tetragonal ordered Ba$_{0.5}$Sr$_{0.5}$Te (110) surface (P4/mmm), slab thickness = 10.2 Å by DFT (PBEsol) => specific surface energy 0.30 J m⁻²
tetragonal Sr$_{3}$Ti$_{2}$O$_{6}$ (101) surface (I4/mmm), slab thickness = 3.8 Å by AM05 (remark: doubtful: it includes the strain energy of another functional's geometry) => specific surface energy 1.18 J m⁻²
tetragonal LaSc$_{2}$Al$_{2}$ (100) surface (P4/mbm), slab thickness = 8.5 Å by GAM (remark: doubtful: it includes the strain energy of another functional's geometry) => specific surface energy 1.73 J m⁻²
hexagonal Nb$_{2}$Cu$_{3}$Al (10-10) surface (P6$_{3}$/mmc), slab thickness = 12.8 Å by HSE12s (remark: doubtful: it includes the strain energy of another functional's geometry) => specific surface energy 2.00 J m⁻²
tetragonal Ti$_{5}$Ru$_{4}$Cu (101) surface (P4/m), slab thickness = 11.1 Å by r2SCAN meta-GGA => specific surface energy 2.74 J m⁻²
Y2RhGa3 (P63/mmc), (10-10) surface, 9.4 Å film by r2SCAN meta-GGA => specific surface energy 1.13 J m⁻²
NiAg2Cu4 (R3m), (11-20) surface, 5.3 Å film by MACE-MPA-0 (machine-learned potential) => specific surface energy 1.12 J m⁻²
Cd5Se3Te2 (I-4m2), (100) surface, 6.6 Å film by PET-OMat-S (machine-learned potential) => specific surface energy 0.25 J m⁻²